[DFT-PBEsol] InSnBi in I4mm: atomic volume = 27.6 Å³ per atom
[MACE-MPA-0 (machine-learned potential)] Sn2Si4C3Ge3 in Pmm2, no. 25, (010) plane strained biaxially by +2%, remaining dimensions unchanged: ΔE vs. the undeformed cell = 9.043 meV atom⁻¹, half-trace of the in-plane stress tensor (compression negative) = 3.907 GPa
[hybrid DFT (HSE06)] Sn2GeTe3 in C2/c, no. 15: calculated minimum direct band gap = 0.222 eV
[DFT (LDA)] Sr2SnI6 in R-3m: conduction-band effective mass = 0.40 mₑ
[HSE06+BSE] AgZnNbO4 in I-4, no. 82: binding energy Eb of the lowest-energy direct exciton = 0.936 eV, optical gap (lowest bright exciton) = 3.352 eV, refractive index at 589 nm including excitonic effects = 1.960
[vdW-DF-C09] La4GeP2Se in Imma, no. 74 (remark: doubtful: it includes the strain energy of another functional's geometry): total energy with respect to the P2/m-ordered phase = -0.093 meV atom⁻¹
[DFT-PBEsol] MgCdZnSe3 in P63mc, no. 186, at 6 GPa: incompressibility = 79 GPa
[DFT (r2SCAN)] Ti6PdSn in R-3, no. 148: a-axis length = 7.255 angstrom, lattice constant c = 8.889 angstrom, D_calc = 6.298 g cm⁻³, mean nearest-neighbour (NN) spacing = 2.574 angstrom